{"compound": "cubic Li2PtSb", "space_group": "F-43m", "system": "(110) slab, d_slab = 13.5 Å", "method": "DFT (r2SCAN)", "work function Φ [eV]": 4.10}